Computed values

Compound	System	Theory	Remark	Result
bare monoclinic HfO2(-111)	C atom (in C4H12NSi; bonded to N and 3 C) of reacted SiH2(NHtBu)2 (split into C4H12NSi (on Hf and O) and C4H10N (on Hf)), coverage 0.76 per nm²	HSE06 ΔSCF on r²SCAN+rVV10 geometries	its lab check passed, but had no case like this; other products may be lower	BE(C 1s) relative to E<sub>vac</sub> of the surface prior to adsorption (single-line experimental calibration) 292.04 eV
low-density a-InGaZnO<sub>4</sub> model with ρ = 4.75 g·cm⁻³	H atom (of a hydroxyl; nearest O at 0.989 and 1.72 Å; its O has Zn at 1.90 Å (which has 4 O), In at 2.15 Å (5 O)) at interstitial H (charge -1; as a hydroxyl; nearest metals Zn at 2.6 Å, In at 2.8 Å, In at 2.8 Å, Zn at 2.9 Å and Zn at 3.1 Å)	LAK on r²SCAN geometries	such values missed their lab check, which had only other elements; a learned potential made the glass; it may ionize in a larger cell; metals trap two of the electrons, and in HSE06 such forms are almost never as stable as charge +1	²H C_Q 0.216 MHz; quadrupolar asymmetry 0.09
interstitial Si inside the layer in free-standing monolayer 2H-WS2	-	rev-vdW-DF2	the same atoms are lower as another defect; not checked against measurements	formation energy when neutral (from diamond-structure Si) 5.15 eV
clean Ru(0001) surface	(cyclopentadienyl)tris(dimethylamido)hafnium adsorbed on a full inhibitor layer of benzotriazole (bound by benzotriazole → C6H5N3*; 1.9 per nm²), less one molecule per cell,, 1.57 nm² slab cell, gas phase at 10 Pa	transition-state theory on optB88-vdW//r²SCAN+rVV10	not checked against measurements; with estimated vibrations	log₁₀ of the equilibrium fractional surface coverage of the undissociated molecule at 250 °C, reactions excluded -6.2
the reaction AlH3(N(CH3)3)* → AlH3* + N(CH3)3* on Al/Ni-terminated NiAl(110) precovered with 4.3 CO per nm²	0.94 nm² cell	RPBE//rev-vdW-DF2	the clean surface's value is doubtful	ΔE<sub>TS</sub> relative to the clean surface (gas-phase reference for both) 0.31 eV
a-SiC:H (42 at.% H, Si<sub>40</sub>C<sub>44</sub>H<sub>60</sub>)	reaction Si-CH3 + NH3 → Si-NH2 + CH4 of one molecule with one Si-CH3 bond, at one 1.86 Å bond picked for a low product, with the attacked Si bonded to 4 C, and the leaving C to 3 H and 1 Si at angles of 107°, 113° and 114° to the bond, at the transition state	r²SCAN+rVV10	the glass is a bond-switching model	atoms-in-molecules (AIM) charge on the Si undergoing attack 2.70 e; Bader charge of the leaving carbon -0.38 e; Bader charge on the N atom of the molecule -1.50 e; QTAIM charge of the transferred H atom 0.52 e
CH3NHCCH2 adsorbed on Rh(111)	-	rev-vdW-DF2	-	shortest adsorbate-to-substrate C–Rh bond distance 2.02 Å; shortest adsorbate-to-substrate N–Rh bond distance 2.14 Å; d(C–C) in the adsorbate 1.42 Å; maximum C–N bond distance in the adsorbate 1.48 Å
clean (100)-oriented TiN surface	reaction [C6H18NSi2]* + Ru(EtCp)2 → EtCp* + [C6H18NSi2]Ru(EtCp)* (Ru(EtCp)2 = bis(ethylcyclopentadienyl)ruthenium) at a full inhibitor layer of hexamethyldisilazane (bound by SiMe3(NHSiMe3) → Si2C6H18N* + ½ H2; 1.7 per nm²), less one molecule per cell,, 1.78 nm² slab cell, gas phase at 10 Pa	transition-state theory on r²SCAN+rVV10	not checked against measurements; from a constrained structure, not a true saddle; its electronic state is in doubt; with estimated vibrations	log10 of the prefactor of the reaction from the adsorbed state in s⁻¹ at 250 °C 13.5; lg(k/s⁻¹) for the reaction starting from the adsorbed state, 250 °C -21.0
gaseous ZnO	name: zinc monoxide	binary-encounter-Bethe (BEB) theory on Hartree-Fock orbitals with an ωB97M-V threshold	not checked against measurements; its ionization threshold is unsure; spin-contaminated	total ionization cross section at an incident electron energy of 10 eV 0.120 Å²; total ionization cross section at an incident electron energy of 12 eV 0.347 Å²; total ionization cross section at an incident electron energy of 15 eV 0.832 Å²; total ionization cross section at an incident electron energy of 20 eV 1.66 Å²; total ionization cross section at an incident electron energy of 30 eV 2.82 Å²; total ionization cross section at an incident electron energy of 50 eV 3.92 Å²
Ge(OEt)4 adsorbed on α-cristobalite SiO2(101) with 4.9 single silanols per nm²	molecular adsorbate, areal density 0.61 nm⁻²	r²SCAN+rVV10	-	slab deformation energy 0.32 eV; adsorbate contribution to the deformation energy 0.22 eV; interaction energy between the deformed adsorbate and the deformed surface -1.78 eV; nonlocal dispersion contribution to the adsorption energy -0.51 eV
a free-standing (-101) film of 3 cation layers cut from monoclinic (P21/c) ZrO2	bare	LDA on r²SCAN+rVV10 geometries	not checked against measurements; the film left that phase as it relaxed, and what it became depends on the search	surface excess energy per unit area relative to the parent crystal, averaged over both sides 1.388 J m-2; energy with respect to the bulk monoclinic (P21/c) phase 1021.8 meV per cation; magnitude of the vacuum-level step across the film 0.00 eV
the gas-phase dissociative ionization e⁻ + ReO(NMe2) → ReO + NMe2⁺ + 2 e⁻	-	CCSD(T)//ωB97X-D3(BJ)	not checked against measurements; some of this molecule's thresholds have a large triples correction; a ground state's spin is unsure; lacks the spin-orbit correction; the ion is taken intact, though it has a lower isomer	thermochemical threshold at 0 K 12.84 eV
aqueous conversion of [MoOF2(OH)3]²⁻ (octahedral, doublet) to [MoO2F2(OH)]²⁻ (trigonal bipyramidal, doublet)	balancing H2O in the liquid state	r²SCAN-D4/SMD//B3LYP-D4 with no outer waters	not checked against measurements	standard Gibbs energy change at 25 °C 3.6 kJ mol⁻¹
(111)-oriented CoSi<sub>2</sub> with a bare surface ending in the atomic planes Si, Co, Si	surface Co atom (bonded to 7 Si, and to C of the adsorbate; 0.5 Å below the adsorbate-free surface's top heavy atom) beside intact adsorbed CH2, surface coverage 0.91 nm⁻²	RPBE ΔSCF on r²SCAN+rVV10 geometries	its lab check passed, but had no case like this; its calibration, in a metal, may not carry over	Co 2p3/2 BE (vs. E<sub>F</sub>, one-point calibration to experiment) 778.43 eV
beta-trisilicon tetranitride	oxygen at the nitrogen position complexed with a silicon vacancy, minimum-energy configuration at every charge state	DFT-HSE06	not checked against measurements	relaxation volume for q = -3, E<sub>F</sub> at the VBM 4.2 Å^3; charge-state -3 relaxation volume, Fermi level pinned to the conduction band edge -2.4 Å^3; strain derivative of the defect formation energy, dE_f/dε, for biaxial tension in the (001) plane, q = -3, E<sub>F</sub> at the VBM -44 meV/%; rate of change of the formation energy with uniaxial-stress tensile strain along [100], q = -3, Fermi energy at the valence band edge, lowest value over orientations -75 meV/%; max. dE_f/dε over orientations (uniaxial stress ∥ [100], tensile ε > 0, q = -3, E<sub>F</sub> = E<sub>VBM</sub>) 48 meV/%
aqueous equilibrium [Co(H2O)6]³⁺ + C2H4O7P2⁴⁻ ⇌ [Co(C2H4O7P2)(H2O)3]⁻ + 3 H2O	ligand, in any protonation state: 1-hydroxyethane-1,1-diphosphonate	ωB97M-V/SMD//B3LYP-D4 with no outer waters	this method missed its lab check; the method's mean absolute error on like measurements is 8.1 log units; a ligand is largely a radical, so the oxidation state is only formal	log K for binding at 25 °C 60.1; standard Gibbs free energy of reaction at 25 °C -342.8 kJ mol⁻¹